At the r2SCAN+rVV10 level, Sc₃Co₆In₂Ga in No. 12 shows a ΔE_f of -0.17 eV atom⁻¹. According to r2SCAN+D3(BJ)-ATM, K₂Ba₂BiSb in No. 115 has a ΔE_f of -0.93 eV atom⁻¹. According to rev-vdW-DF2, K₂NaI₂Br in No. 71 (remark: doubtful: it includes the strain energy of another functional's geometry) has a ΔE_f of -1.73 eV atom⁻¹. At the r2SCAN+D3(BJ)-ATM level, KSc₂F₇ in No. 65 (remark: doubtful: it includes the strain energy of another functional's geometry) shows a ΔE_f of -4.09 eV atom⁻¹. At the mBEEF level, Zr₂TiN in No. 71 shows a ΔE_f of -1.00 eV atom⁻¹. According to SG4, BaSrMgAs₂ in No. 36 has a ΔE_f of -1.04 eV atom⁻¹. According to optB88-vdW, NbVWSi₆ in No. 42 (remark: doubtful: it includes the strain energy of another functional's geometry) has a ΔE_f of -0.22 eV atom⁻¹. At the PBEsol level, Cu₂MgGeSe₄ in No. 121 shows a ΔE_f of -0.46 eV atom⁻¹.